Crystal & Case & Theory & Remark & Reaction energy ΔE$_{r}$ (E$_{FS}$ − E$_{IS}$) [eV] \\
\hline
a Si dangling bond (backed by two O and one Si) near the interface of SiO2 on Si(110) & 1.4 Å into the amorphous SiO2 from interface 1, total charge 0, reaction: Si• + NH3 → Si-NH2 + H & LC-ωPBE & one path at one site in one model; the released atom ends up bonded, not free; an end point may not be fully relaxed; the path dips below its end; not checked against measurements & -0.42 \\